With PBEsol, we obtain for Ti₃VAl₂N₂ (space group P3m1, trigonal) an elastic shear modulus of 128 GPa and a Young's modulus of 308 GPa.